Relaxed structures from a DFT study of the gas-phase protolysis SiI2(CH3)(N(CH3)2) + HI → SiI3N(CH3)2 + CH4

They can include metastable forms and fragments. Learned potentials proposed many of the starting structures.

A free molecule (3 C, 9 H, 2 I, 1 N and 1 Si atoms, singlet), relaxed in ωB97X-D3(BJ):
16
pbc="F F F"
C 0.165 -1.719 1.124
H 0.713 -1.388 2.017
H 0.659 -2.626 0.738
H -0.865 -1.985 1.43
N 0.174 -0.677 0.108
C -0.499 -1.076 -1.12
H -1.571 -1.296 -0.956
H -0.422 -0.289 -1.883
H -0.023 -1.984 -1.529
Si 0.18 0.962 0.565
C 0.304 2.114 -0.878
H 0.416 3.142 -0.501
H -0.602 2.074 -1.5
H 1.185 1.867 -1.491
I -1.85 1.523 1.805
I 2.035 1.359 2.072
